Computed values

Calculations on the reaction CH3OH* → CH3O* + H* on Ru(0001) precovered with 1.9 (Cp) per nm² (1.59 nm² cell) with optB88-vdW//rev-vdW-DF2 (remark: the same calculation in rev-vdW-DF2 missed its lab check on clean surfaces' barriers; the clean surface's cell may differ in width) yield an ETS(covered) − ETS(clean), both relative to the gas phase of -0.11 eV.

With r2SCAN+rVV10, we obtain for the band of the Si-O stretch of OH bonded to Si (mixed with the bend of OH bonded to Si; the lower in wavenumber of 2 such; one mode per cell) at the reacting site after the step O-H* + MoCl5 → O-MoCl4* + HCl on α-cristobalite SiO2(101) with 4.9 single silanols per nm² (1.6 nm² cell) (remark: the product may have lower forms) a mean length of the bonds involved in the stretch of 1.623 Å, a Cartesian interatomic force constant along the bond of 27.1 eV/Å² and a contribution of the assigned motion to the band of 42 %.

With r2SCAN with half a core hole, we obtain for an O atom (neighbours Ga at 1.90 Å (which has 4 O), Zn at 1.99 Å (5 O), Ga at 2.00 Å (3 O); 2.53 Å from the defect) at an O vacancy (charge 0; the missing O was bonded to 3 Ga; nearest metals Ga at 2.2 Å, Ga at 2.3 Å, Ga at 2.3 Å, Zn at 2.8 Å and Ga at 3.1 Å) in a-In–Ga–Zn–O with cation ratio In:Ga:Zn = 1:4:1 (broadening of 1 eV, energy axis shifted so the ZnO peak matches experiment) (remark: not checked against measurements; a learned potential made the glass; includes a lasting rearrangement of the glass) an oxygen K-edge photoabsorption cross section at peak 1 of 2 of 1.46 Mb and a σ_peak (O K-edge, 2nd of 2 peaks) of 0.77 Mb.

Calculations on a Zn atom (bonded to 5 O; 3.85 Å from the defect) at interstitial H (charge -1; as H on metal; nearest metals Zn at 1.6 Å, In at 1.9 Å, In at 2.8 Å, Ga at 3.1 Å and In at 3.4 Å) in amorphous In-Ga-Zn oxide (In:Ga:Zn = 3:2:1) with LAK on r2SCAN geometries (remark: such values missed their lab check; a learned potential made the glass; usually not the lowest form at this charge; includes a lasting rearrangement of the glass) yield a ⁶⁷Zn quadrupolar coupling constant C_Q of -11.7 MHz.

With DFT (PBEsol), we obtain for the Pd vacancy on Si-terminated MnP-type PdSi(001) (ideal cut, lowest-energy termination) (remark: the same calculation in r2SCAN missed its lab check on pure metals' adatoms; its lowest form is Si vacancy plus Pd vacancy plus Si adatom; a lower path may exist; a lower form of the defect may exist; may depend on the cell's size; this ideal face wouldn't be stable in equilibrium) an Em∥, migration barrier in the [010] direction of 1.83 eV, an ETS − E(lowest metastable state) on the migration path along [010] of 0.92 eV and an E_saddle (along [010], relative to the unreconstructed defect) of 1.61 eV.

Calculations on H_i in a-In-Ga-Zn-O (In:Ga:Zn = 1:2:1) (171-atom supercell, sample 6) with HISS (remark: a learned potential made the glass; the activation energy is too high, to judge by measurements) yield a migration energy for long-range transport measured from the global-minimum site, charge state +1 of 1.18 eV.

Calculations on SiH2I adsorbed on Ru/Si-terminated CsCl-type RuSi(110) precovered with 12.3 O per nm² (surface cell area 0.97 nm²) with rev-vdW-DF2 (remark: the surface itself rearranges; the layer rearranges into a lower form than its reference; an adsorbed state may be short-lived; the layer has a lower arrangement that the search missed; the search may have missed a lower arrangement of the layer; may include a further rebuilding of the surface) yield a Bader charge on the adsorbate (net) of 0.13 e, an adsorption-induced work function change of 0.00 eV and a maximum harmonic vibrational wavenumber of the adsorbate of 2144 cm^-1.

Calculations on an In atom (with a share of the trapped electrons; neighbours O at 2.13, 2.15, 2.18 and 2.20 Å; nearest metal In at 2.81 Å; 4.08 Å from the defect) at interstitial H (charge -1; as a hydroxyl; nearest metals In at 2.4 Å, In at 2.5 Å, In at 2.6 Å, Zn at 2.6 Å and In at 2.9 Å) in amorphous indium-zinc oxide (2:1 In:Zn) with r2SCAN meta-GGA (remark: such values missed their lab check, which had only other elements; a learned potential made the glass; the structure isn't a minimum in HSE06; it may ionize in a larger cell; metals trap two of the electrons, and in HSE06 such forms are almost never as stable as charge +1; includes a lasting rearrangement of the glass) yield a C_Q(¹¹⁵In) of 201 MHz and an EFG asymmetry parameter η of 0.31.

With ωB97M-V//ωB97X-D3(BJ), we obtain for the gas-phase protolysis MoHCp2I + HI → MoCp2I2 + H2 (remark: this method missed its lab check on transition metals' reaction enthalpies) a reaction enthalpy ΔHr (298 K) of -55.4 kJ/mol, a reaction free energy ΔG at 100 °C and 1 bar of -42.9 kJ/mol, a reaction free energy ΔG at 200 °C and 1 bar of -39.6 kJ/mol, a reaction free energy ΔG at 300 °C and 1 bar of -36.5 kJ/mol and a reaction free energy ΔG at 400 °C and 1 bar of -33.5 kJ/mol.

With DFT (PBEsol), we obtain for HfO2 (polar orthorhombic, No. 29) doped with Al and V on 6.25% and 6.25% of the cation sites respectively (at zero stress, one Hf28Al2V2O64 SQS realization, spatially uniform switching, roles of polar and spacer layers exchanged) (remark: not checked against measurements) a ΔEsw (switching barrier) of 21.5 meV per formula unit, an energy of the switched state relative to the initial state, with the dopant sites unchanged of -8.3 meV per formula unit and a ferroelectric polarization Ps along c, half of the total reversal 2P_s of 38.1 μC/cm2.

Calculations on the elementary step cyclo[CH(O)CHCH2CH2CHCH]* → 1,3-CHD* + O* over Ir(100) (chd: 1,3-cyclohexadiene) with r2SCAN+rVV10//rev-vdW-DF2 (remark: not checked against measurements) yield a ΔE of reaction with adsorbates at infinite separation of -0.40 eV.

With r2SCAN+rVV10//rev-vdW-DF2, we obtain for the surface reaction H2O(ads) + O(ads) → 2 OH(ads) on Al-terminated NiAl(100) (remark: the same calculation in rev-vdW-DF2 missed its lab check; no saddle, as the path falls straight to the products) a peak energy of the proposed reaction pathway with respect to the separately adsorbed reactants of 0.03 eV.

With ωB97M-V/C-PCM//B3LYP-D4, we obtain for Si-Si scission by F⁻(aq) (Si model cluster: SiH(SiH3)2-SiH3) (plus 4 explicit H2O, etchant conc. 1 M, proceeding associatively) (remark: this method missed its lab check) a largest free energy barrier at 25 °C measured from the reactants or any preceding minimum of 103.7 kJ/mol and a log10 of the Eyring rate constant per bond (s⁻¹) at 25 °C and 1 M etchant of -5.4.

With harmonic transition-state theory on RPBE//rev-vdW-DF2, we obtain for the bond-breaking step MoO2I2* → MoOI2* + O* on iodine-precovered molybdenum (321), 5.4 I nm⁻² (surface cell area 1.11 nm²) (remark: the layer rearranges into a higher form than its reference, and a lower one may exist; the barrier may be far too high, as the path may not begin at the reactant's lowest pose; may be too fast, as any rise to the separated fragments isn't counted) a log10 of the rate constant of the forward reaction in s⁻¹ at 200 °C of 6.3, a log10 of the rate constant of the forward reaction in s⁻¹ at 300 °C of 7.4 and a log10 of the rate constant of the forward reaction in s⁻¹ at 400 °C of 8.3.

With ωB97M-V/SMD//B3LYP-D4, we obtain for the aqueous cleavage of the Si-Si bond of Si(OH)3-SiH2CH3 (a cluster model of carbon-doped silicon) by F⁻ (3 further explicit waters, etchant at 1 mol/L, associative path) (remark: this method missed its lab check) a reactant-complex free energy at 25 °C, referenced to the free reactants of 16.8 kJ/mol, a Gibbs free energy change at 25 °C from the separated reactants to transition state 1 (Si-F bond-forming step) of 39.9 kJ/mol, a Gibbs energy change from the separated reactants to the first intermediate (adduct) at 25 °C of 34.0 kJ/mol, a Gibbs free energy ΔG at 25 °C of the second transition state, in which the Si–Si bond breaks, referenced to infinitely separated reactants of 73.9 kJ/mol, a Gibbs free energy change at 25 °C from the separated reactants to the second intermediate, with the bond broken and a new group bonded to the central atom of 49.2 kJ/mol and a ΔG of the product complex vs. separated reactants (25 °C) of -89.8 kJ/mol.

With HSE06 on r2SCAN+rVV10 geometries, we obtain for Ba-substituted polar orthorhombic Hf0.5Zr0.5O2 with Ba on 3.12% of cation sites and 1.56% of the O sites vacant to compensate it (film orientation (111), biaxial strain -1%, one Zr16Hf15BaO63 SQS, switching path: uniform, polar ↔ spacer layer swap) a calculated band gap Eg (at the transition state) of 5.46 eV.